First-principles data

HSE06@PBE run on HgNI (space group #14), at p = 4 GPa finished: calculated VBM–CBM gap = 0.6 eV
PET-OMAD-S (machine-learned potential) run on NbReS2Te2 (space group #31) (remark: doubtful: it includes the strain energy of another functional's geometry) finished: formation energy per atom = -0.5 eV atom⁻¹
PBEsol run on YIn2Cu3O6 (space group C2/m) finished: lattice parameter a = 5.839 Å, lattice constant b = 10.11 Å, lattice parameter c = 6.052 Å, calculated density = 5.943 g cm⁻³, average nearest-neighbor distance = 1.914 Å, angle β between the conventional lattice vectors a and c = 108.8 deg
MACE-MPA-0+D3(BJ) (machine-learned potential) run on Cs2Sn2Br3I3 (space group Pmmm), +0.75% biaxial strain in the (001) plane finished: strain energy per atom = 0.787 meV atom⁻¹, average in-plane normal stress (+ tensile, − compressive) = 0.380 GPa
LDA run on La2ScV (space group #25) finished: cell volume per atom = 24 Å3/atom
PET-OMat-S (machine-learned potential) run on B4SbAs2P (space group #111) finished: G_H = 108.0 GPa, Young's modulus (Voigt–Reuss–Hill average) = 250.2 GPa, C11 = 238.0 GPa, C12 = 63.86 GPa, C13 = 63.45 GPa, C33 = 240.0 GPa
r2SCAN run on NaMgGaO3 (space group #15) finished: formation energy per atom = -2.1 eV atom⁻¹
PBE run on Sc2InAlN4 (space group #12), +6.75% shear deformation between [010] and [100] finished: strain energy per atom = 12.92 meV atom⁻¹, shear stress σ_s = 5.566 GPa